First-principles data

Crystal & Space group & System & Theory & Remark & Theoretical electronic band gap [eV] & measured \\
\hline
Fe2GeO5 & P1 & - & r2SCAN+U & - & 2.14 & - \\
PtKCsP$_2$ & Pc, No. 7 & - & HSE & - & 0.00 & - \\
V$_3$CsGeSb$_4$ & P6/mmm, No. 191 & - & r²SCAN & - & 0.00 & - \\
ZnIn2Te4 & I-42m & - & r2SCAN+rVV10 & - & 1.10 & ZnIn2Te4 (phase not stated): band gap 1.41 eV (85 K, indirect, unpolarized, reflection) \\
TaBa$_2$TlO$_6$ & Fm-3m, No. 225 & - & HSE & - & 4.07 & - \\
IrInS & P2$_1$/c, No. 14 & - & HSE & - & 0.54 & - \\
LuY2O4Br & Cmcm & - & HSE & - & 5.93 & - \\
MgZrF6 & Cmcm & - & HSE & - & 9.10 & - \\
BeYO$_2$F & Cmcm, No. 63 & - & HSE & - & 6.86 & - \\
Fe$_2$MnBaO$_6$ & C2/m, No. 12 & - & GGA-PBE & - & 0.54 & - \\
Na2BeAs2 & P-421m & - & HSEsol & - & 1.11 & - \\
CoRbO$_2$ & Pna2$_1$, No. 33 & - & r2SCAN+U & - & 1.69 & - \\
Zr2Ni3Si & P63/mmc & - & r2SCAN+rVV10 & - & 0.00 & - \\
CaO$_2$ & Pa-3, No. 205 & no spin & GGA-PBE & - & 3.45 & - \\
FeNdRa$_2$O$_5$ & P2$_1$/c, No. 14 & - & r2SCAN+U & 4f levels left out & 3.29 & - \\
SnRb$_2$As$_2$ & Ibam, No. 72 & - & HSE & - & 1.50 & - \\